Simulation summary

Within DFT-r2SCAN, Lu2Si2O7 (C2/m) (at 4.5 GPa) is found to have a directionally averaged hole effective mass (harmonic mean) of 2.629 m_0.

Within DFT-r2SCAN, SnB2O3F2 (P31m) is found to have a directionally averaged hole effective mass (harmonic mean) of 1.531 m_0, a Voigt–Reuss–Hill shear modulus of 54.11 GPa, an E_Hill of 128.9 GPa, a c11 of 247.9 GPa and a c12 of 65.51 GPa.

Within DFT-r2SCAN, Pb4GeS2Se3 (R3m) is found to have a directionally averaged hole effective mass (harmonic mean) of 0.154 m_0.

GeN8PbSi4 (#82) was studied in rSCAN, where its directionally averaged hole effective mass (harmonic mean) equals 1.494 m_0.

In4B3P7 (Imm2) (at 3 GPa) was studied in DFT-PBEsol (remark: doubtful: the gap is so narrow that the bands may be inverted), where its directionally averaged hole effective mass (harmonic mean) equals 0.196 m_0.

Al7As4Sb3 (#146) was studied in HLE17, where its directionally averaged hole effective mass (harmonic mean) equals 0.258 m_0.

Within r²SCAN+D4, CdHgMgTe3 (#20) is found to have a directionally averaged hole effective mass (harmonic mean) of 0.246 m_0.

Within HSE06+D3(BJ), C4H8Cl2N8Zn (#14) (pressurized to 1.5 GPa) (remark: doubtful) is found to have a directionally averaged hole effective mass (harmonic mean) of 5.851 m_0.